Computed values

YCuMgSe3 [#63] / HSE06 / calculated least direct gap 1.95 eV / calculated band gap with spin-orbit coupling 1.83 eV
K3Bi2NpTe6 [C2/m] / r2SCAN+rVV10 / largest spin moment within a sphere 3.85 μB
Cs2CuI2Cl4 [I4/mmm] / r2SCAN+rVV10 / energy above hull 37 meV/atom / cohesive energy 2.85 eV/atom / density 4.17 g/cm³ / formation energy with spin-orbit coupling -1.311 eV/atom
Rb2HfBrCl5 [#107] / r2SCAN+rVV10 / distance to the next valence band 0.00 eV
LaYPd5Ge2 [#123] / r2SCAN / electrons per atom (filled shells, Pd 4d) 9.3 / band centre from the Fermi level (filled shells, Pd 4d) -3.30 eV / electrons per atom (filled shells, Ge 4s) 1.3 / band centre from the Fermi level (filled shells, Ge 4s) -9.56 eV / electrons per atom (filled shells, Ge 4p) 3.0 / band centre from the Fermi level (filled shells, Ge 4p) -3.57 eV
Sc5HfIr6 [Immm] / r2SCAN / calculated band gap 0.00 eV
Y2Si2O7 [P21/m] / r2SCAN / electrons per atom (filled shells, Y 4d) 1.1 / band centre from the valence band top (filled shells, Y 4d) -2.59 eV / electrons per atom (filled shells, Si 3p) 0.9 / band centre from the valence band top (filled shells, Si 3p) -3.67 eV / electrons per atom (filled shells, O 2p) 5.1 / band centre from the valence band top (filled shells, O 2p) -2.13 eV
SnSiSe3 [P21/c] / r2SCAN+rVV10 / hole mass (along b) 0.42 m_e / hole mass (at 7° from c) 1.1 m_e / hole mass (at 7° from the normal to the bc plane) 3.5 m_e